Simulation summary

amorphous phase of In-Ga-Zn-O with 1:2:1 cation stoichiometry, H atom (neighbours Ga at 1.55 Å (which has 3 O); nearest O at 2.74 and 2.81 Å) at an O vacancy holding one H (charge +1; as H on metal; the missing O was bonded to 1 In and 2 Ga; nearest metals Ga at 1.8 Å, Ga at 2.2 Å, In at 3.3 Å, In at 3.4 Å and Ga at 3.5 Å) by HSE06 on r2SCAN geometries (remark: such values missed their lab check, which had only other elements; a learned potential made the glass) -> quadrupole coupling C_Q of ²H 0.086 MHz, field-gradient asymmetry η 0.04
amorphous In-Ga oxide (In:Ga = 1:2), O atom (of a hydroxyl; neighbours Ga at 1.85 Å (which has 4 O), In at 2.20 Å (6 O); H at 1.003 Å; 1.0 Å from the defect) at interstitial H (charge +1; as a hydroxyl; nearest metals Ga at 2.4 Å, Ga at 2.5 Å, In at 2.6 Å, Ga at 2.9 Å and In at 3.3 Å) by r2SCAN with a full core hole (remark: such values missed their lab check; a learned potential made the glass; includes a lasting rearrangement of the glass) -> shift of the onset of the O K-edge absorption (relative to the same atom without the defect) 0.59 eV, shift of the centroid of the O K-edge absorption (relative to the same atom without the defect) 0.60 eV
formation of trigonal bipyramidal [NbOBr(OH)2(H2O)] (singlet) from distorted octahedral [NbOBr(OH)2(H2O)2] (singlet) in water, reaction balanced with liquid water by PBE0-D3(BJ)/SMD//B3LYP-D4 with no outer waters (remark: not checked against measurements) -> standard Gibbs energy change at 25 °C 8.9 kJ/mol
C-type Y2O3, N_O–Al_Y pair, charge +3, on the Y site with 6 O at 2.25 to 2.33 Å, atom: Al with 3 O at 1.76 to 1.78 Å and 1 N at 1.91 Å, part of the defect by r2SCAN ΔSCF (remark: such values missed their lab check, which had only other elements) -> core-level Al 2p binding-energy shift (relative to Al on Y's site at charge 0) 0.33 eV, initial-state part of the Al 2p shift (relative to Al on Y's site at charge 0) 0.36 eV, final-state (screening) part of the Al 2p shift (relative to Al on Y's site at charge 0) -0.03 eV